First-principles data

Within r2SCAN, a free-standing 1.14 nm thick (110) film of Cu (space group Fm-3m) (9 atomic layers) is found to have a density of states at the Fermi level of 0.267 states/(eV atom).
Within r2SCAN, an unsupported (001) film with a thickness of 1.17 nm, made of moly disilicide (space group I4/mmm) (9 atomic planes, both surfaces ending in Si 1.29 Å above the adjacent Mo plane as cut, ordered Cl overlayer adsorbed on the upper surface at a coverage of 9.7 atoms nm⁻²) is found to have a DOS at EF per conductor atom of 0.261 states/(eV atom).
Within LDA on PBEsol geometries, TaN as a non-crystalline solid (amorphized by a melt-quench cycle) (remark: a learned potential made the glass) is found to have a N(EF) of 0.34 states/(eV atom) and an energy above the P-6m2 crystal of 0.516 eV/atom.
A free-standing 0.63 nm thick (001) film of IrSi (space group Pnma) (8 atomic layers, both faces Si-terminated and cut 0.89 Å above the next Ir layer) was studied in r2SCAN, where its density of states at the Fermi level equals 0.349 states/(eV atom).
Within PBEsol, Al randomly substituted for Ta in tantalum(IV) carbide (space group Fm-3m) (concentration 24% on the tantalum sublattice, 12.0 per 100 sites overall) is found to have a density of states at the Fermi level of 0.25 states/(eV atom).
Within LDA on PBEsol geometries, amorphous Pd2Si (melt-quenched) (remark: a learned potential made the glass) is found to have a N(EF) of 0.31 states/(eV atom) and an energy above the P-62m crystal of 0.155 eV/atom.
Within PBEsol, a random distribution of nitrogen vacancies in dimolybdenum nitride (space group I4_1/amd) (concentration 19% on the nitrogen sublattice, 6.2 per 100 sites overall) (remark: the perfect host distorts too; even the perfect host changes shape in PBEsol, so it may not keep this structure) is found to have a density of states at the Fermi level of 0.56 states/(eV atom).
W72Si18N10 as a non-crystalline solid (amorphized by a melt-quench cycle) was studied in r²SCAN on PBEsol geometries (remark: a learned potential made the glass), where its N(EF) equals 0.53 states/(eV atom).
Within PBEsol, P randomly substituted for Si in nickel monosilicide (space group Pnma) (concentration 24% on the silicon sublattice, 12.0 per 100 sites overall) is found to have a density of states at the Fermi level of 0.37 states/(eV atom).
Within PBEsol on rescaled r²SCAN geometries, a free-standing 0.7 nm thick (10-10) film of Ru (space group P63/mmc) (6 atomic layers, both faces Ru-terminated and cut 0.78 Å above the next layer, with 8.7 H atoms/nm² adsorbed in an ordered layer on the top face) (remark: functionals differ widely on its moments) is found to have a DOS at EF per conductor atom of 1.25 states/(eV atom).
Within PBEsol, randomly placed Ge atoms on Si sites in TiSi2 (space group Fddd) (6.2 per 100 lattice sites, or 9% of the Si sites) is found to have a density of states at the Fermi level of 0.38 states/(eV atom).
C atoms randomly occupying interstitial sites in elemental tantalum (space group Im-3m) (N_defects/N_sites = 3.0/100) was studied in r²SCAN on PBEsol geometries, where its density of states at the Fermi level equals 1.1 states/(eV atom).
Within LDA on PBEsol geometries, randomly placed interstitial H atoms in RuAl (space group Pm-3m) (6.1 per 100 lattice sites) is found to have a density of states at the Fermi level of 0.71 states/(eV atom).
Within RPBE on rescaled r²SCAN geometries, an isolated [2-1-10] nanowire with a diameter of 1.23 nm, made of osmium (space group P6_3/mmc) (23 atoms per unit cell) (remark: functionals differ widely on its moments; its moments gain little, and may vanish with more k-points) is found to have a density of states at the Fermi level of 1.07 states/(eV atom).
Within r²SCAN on PBEsol geometries, a random distribution of palladium vacancies in Pd2Al3 (space group P-3m1) (concentration 15% on the palladium sublattice, 6.0 per 100 sites overall) is found to have a density of states at the Fermi level of 0.25 states/(eV atom).
O atoms randomly occupying interstitial sites in wolfram (space group Im-3m) (N_defects/N_sites = 6.0/100) was studied in LDA on PBEsol geometries, where its density of states at the Fermi level equals 0.49 states/(eV atom).
Within PBEsol on rescaled r²SCAN geometries, a free-standing 1.29 nm thick (100) film of NiAl (space group Pm-3m) (9 atomic layers, both faces Al-terminated, with 6.1 N atoms/nm² adsorbed in an ordered layer on the top face) is found to have a DOS at EF per conductor atom of 0.510 states/(eV atom).
Randomly placed interstitial O atoms in NiSi2 (space group Fm-3m) (2.9 per 100 lattice sites) was studied in LDA on PBEsol geometries, where its density of states at the Fermi level equals 0.29 states/(eV atom).
Within PBEsol + non-self-consistent spin-orbit coupling on rescaled r²SCAN geometries, an unsupported (100) film with a thickness of 0.92 nm, made of zirconium(III) nitride (space group Fm-3m) (thickness of 4 atomic planes) is found to have a density of states at the Fermi level of 0.404 states/(eV atom).
Within RPBE on rescaled r²SCAN geometries, a free-standing 0.59 nm diameter [100] nanowire of RhSi (space group P213) (10 atoms per repeat, as Rh5Si5) (remark: partly reconstructed from the ideal cut) is found to have a density of states at the Fermi level of 0.102 states/(eV atom).
Atomic site-swapping disorder in ZrAl (space group Cmcm) (long-range atomic order 0.75, ordered limit 1, random limit 0) was studied in PBEsol (remark: a cell changed shape, which a film might not allow), where its density of states at the Fermi level equals 0.73 states/(eV atom) and its per-atom energy increase over the pristine crystal equals 0.113 eV/atom.
An unsupported (100) film with a thickness of 0.33 nm, made of titanium monosilicide (space group Pnma) (4-atomic-layer slab, Ti-terminated on both sides, unrelaxed spacing of 0.86 Å to the subsurface Si layer) was studied in r2SCAN, where its density of states at the Fermi level equals 0.272 states/(eV atom).
An unsupported (100) film with a thickness of 1.71 nm, made of elemental rhodium (space group Fm-3m) (thickness of 9 atomic planes) was studied in PBEsol on rescaled r²SCAN geometries, where its density of states at the Fermi level equals 1.33 states/(eV atom).
Within RPBE on rescaled r²SCAN geometries, an unsupported (110) film with a thickness of 0.42 nm, made of rhodium aluminide (space group Pm-3m) (thickness of 2 atomic planes) is found to have a density of states at the Fermi level of 0.558 states/(eV atom).
W54Si36N10 as a non-crystalline solid (amorphized by a melt-quench cycle) was studied in LDA on PBEsol geometries (remark: a learned potential made the glass), where its N(EF) equals 0.48 states/(eV atom).
A random distribution of silicon vacancies in hafnium disilicide (space group Cmcm) (concentration 9% on the silicon sublattice, 5.9 per 100 sites overall) was studied in LDA on PBEsol geometries, where its density of states at the Fermi level equals 0.30 states/(eV atom).
Randomly placed interstitial O atoms in Al3Ti (space group I4/mmm) (D022 structure, 3.1 per 100 lattice sites) was studied in LDA on PBEsol geometries, where its density of states at the Fermi level equals 0.46 states/(eV atom).
Within PBEsol, Al5W as a non-crystalline solid (amorphized by a melt-quench cycle) (remark: a learned potential made the glass) is found to have a N(EF) of 0.40 states/(eV atom) and an energy above the P6322 crystal of 0.198 eV/atom.
Within LDA on PBEsol geometries, O atoms randomly occupying interstitial sites in dinickel silicide (space group Pnma) (N_defects/N_sites = 12.0/100) (remark: a cell changed shape, which a film might not allow; not fully relaxed) is found to have a density of states at the Fermi level of 0.39 states/(eV atom).
Randomly placed Co atoms on Si sites in CoSi (space group P213) (12.0 per 100 lattice sites, or 24% of the Si sites, begun with parallel moments) was studied in PBEsol, where its density of states at the Fermi level equals 0.86 states/(eV atom).
Within LDA on PBEsol geometries, a random distribution of cobalt vacancies in cobalt disilicide (space group Fm-3m) (concentration 9% on the cobalt sublattice, 2.9 per 100 sites overall) is found to have a density of states at the Fermi level of 0.31 states/(eV atom).
Al3Y as a non-crystalline solid (amorphized by a melt-quench cycle) was studied in LDA on PBEsol geometries (remark: a learned potential made the glass), where its N(EF) equals 0.50 states/(eV atom) and its energy above the P63/mmc crystal equals 0.197 eV/atom.